Simulation summary

With rev-vdW-DF2, we obtain for S substituting for Br (site 3 of 4) in Sc7CBr12 (R3) (1 in 24) (remark: doubtful: it includes the strain energy of another functional's geometry) a substitution energy of 0.27 eV.